First-principles data

pyrochlore Y2Mn2O7
functional: r²SCAN+rVV10
energy of the FM state above the lowest magnetic order (collinear or noncollinear): 0.0 meV per magnetic atom

Ca2Ru2O7 (space group Fd-3m)
functional: r²SCAN
energy of the FM state above the lowest magnetic order (collinear or noncollinear): 134 meV per magnetic atom

MnWN2 (space group Pbcm)
functional: r²SCAN
energy of the FM state above the lowest magnetic order (collinear or noncollinear): 294 meV per magnetic atom

Fe2MnSi (space group Fm-3m)
functional: r²SCAN
energy of the FM state above the lowest magnetic order (collinear or noncollinear): 50 meV per magnetic atom